According to rev-vdW-DF2, the In$_{2}$Te$_{3}$/In$_{2}$Te$_{3}$ bilayer with α-In$_{2}$Se$_{3}$-type layers, octahedral sides outward and stacking sequence AcBbA BcCaB (sites lettered from the bottom, anions in capitals) (remark: not checked against measurements; a layer's own planes slip at some shifts, so it may keep its form only by symmetry) has an electrostatic potential step (vacuum above minus below) of -43.3 mV, an interlayer shear mode of rigid layers of 11.1 cm-1, an interlayer breathing mode of rigid layers of 18.1 cm-1 and a mean electrostatic potential at the upper layer's atoms minus the lower's of -44.5 mV.

At the optB86b-vdW level, a 3-layer stack of α-In2Se3-type Ga2Se3 (fourfold side up) in AcBbA BaCcB CbAaC stacking (sites lettered from the bottom, anions in capitals) (remark: not checked against measurements; rough, as the gap is nearly or fully closed) shows an electrostatic potential step (vacuum above minus below) of 2118.7 mV and an out-of-plane 2D polarization (positive upward) of 18.759 pC/m.

At the optB86b-vdW level, PtSSe(S-Pt-Se)/ZrS$_{2}$ in AbC BcA stacking, PtSSe on top and its atoms listed from the bottom (sites lettered from the bottom, anions in capitals, strained to a common lattice) (remark: not checked against measurements) shows an electrostatic potential step (vacuum above minus below) of 711.0 mV, an interlayer shear mode of rigid layers of 13.7 cm-1 and an interlayer breathing mode of rigid layers of 33.7 cm-1.

At the rev-vdW-DF2 level, a bilayer of SnSSe (S-Sn-Se from the bottom) in AbC CbA stacking (sites lettered from the bottom, anions in capitals) (remark: not checked against measurements) shows an electrostatic potential step (vacuum above minus below) of 667.5 mV.

According to optB86b-vdW, a two-layer stack of CdI$_{2}$-type ZnBr$_{2}$ atop HfSe$_{2}$ in antiparallel AbC AcB order (sites lettered from the bottom, anions in capitals, strained to a common lattice) (remark: not checked against measurements) has an electrostatic potential step (vacuum above minus below) of 120.3 mV, an interlayer shear mode of rigid layers of 14.1 cm-1 and an interlayer breathing mode of rigid layers of 28.3 cm-1.

According to optB86b-vdW, a bilayer of GaSe-type Ga2SSe (Se-Ga-Ga-S from the bottom) on SnS2 midway between AbC AbbA and AbC BccB stacking (sites lettered from the bottom, anions in capitals, strained to a common lattice) (remark: not checked against measurements) has an electrostatic potential step (vacuum above minus below) of -163.1 mV.

At the HSE06-D3(BJ) on r2SCAN+rVV10 geometries level, a two-layer ZrSSe on HfSe$_{2}$ heterostructure in the AbC BaC stacking, with S-Zr-Se sequence from the bottom in the top layer (sites lettered from the bottom, anions in capitals, strained to a common lattice) (remark: not checked against measurements) shows an electrostatic potential step (vacuum above minus below) of -95.2 mV.

According to HSE06-D3(BJ) on r2SCAN+rVV10 geometries, the In$_{2}$S$_{3}$/In$_{2}$S$_{3}$ bilayer with α-In$_{2}$Se$_{3}$-type layers, octahedral sides outward and stacking sequence AcBbA BcCaB (under a vertical pressure of 4 GPa, sites lettered from the bottom, anions in capitals) (remark: not checked against measurements; a layer's own planes slip at some shifts, so it may keep its form only by symmetry) has an electrostatic potential step (vacuum above minus below) of 43.9 mV.

According to HSE06-D3(BJ) on r2SCAN+rVV10 geometries, a bilayer of GaSe-type GaInS2 (S-In-Ga-S from the bottom) on PtSe2 in AbC BccB stacking (sites lettered from the bottom, anions in capitals, strained to a common lattice) (remark: not checked against measurements) has an electrostatic potential step (vacuum above minus below) of 448.4 mV.

At the optB86b-vdW level, an antiparallel, AbC CbA-stacked bilayer with MgBr$_{2}$ over ZrSe$_{2}$ (sites lettered from the bottom, anions in capitals, strained to a common lattice) (remark: not checked against measurements) shows an electrostatic potential step (vacuum above minus below) of 133.2 mV.

At the optB86b-vdW level, ZrSSe on SnSe$_{2}$ with the S plane at the interface (S-Zr-Se upward), AbC AbC stacking (sites lettered from the bottom, anions in capitals, strained to a common lattice) (remark: not checked against measurements) shows an electrostatic potential step (vacuum above minus below) of -32.5 mV, an interlayer shear mode of rigid layers of 15.3 cm-1 and an interlayer breathing mode of rigid layers of 31.5 cm-1.

According to rev-vdW-DF2, the SnSSe/SnS$_{2}$ heterobilayer (SnSSe on top, ordered Se-Sn-S from the bottom) at the midpoint between the AbC AbC and AbC BcA stackings (sites lettered from the bottom, anions in capitals, strained to a common lattice) (remark: not checked against measurements) has an electrostatic potential step (vacuum above minus below) of -258.0 mV.